Hg2ZnSeTe2 in P3m1; Stillinger-Weber (force field); K0 48 GPa
AuBGeS4 in I-4; HSE06; atomic volume 19.6 A^3/atom
RuIn3 in P42/mnm, -0.75% biaxial strain in the (110) plane; PBEsol; atomic volume 21.8 A^3/atom
MnNi5 in P-62m; r²SCAN; formation energy per atom -0.08 eV/atom
Ti2TaNbCo4Al4 in Cm, (001) plane strained biaxially by +3%; r²SCAN; density of states within about 0.4 eV of the Fermi energy 0.764 states/eV per atom; E_strained − E_unstrained 20.58 meV/atom; mean in-plane stress σ∥ (positive = tensile) 7.566 GPa
Mg2Pb3Se3S2 in Imm2, -1.5% [100] uniaxial strain; PBEsol; average electron effective mass 0.24 m_0
Pd8InSn2 in C2/m, cell parameters taken from Au8InSn2; HSE03; density of states within about 0.4 eV of the Fermi energy 0.371 states/eV per atom
Ta8Si in I4/mmm; PET-OMat-S (machine-learned potential) (remark: doubtful: the cell is unstable against strain in DFT); K0 188 GPa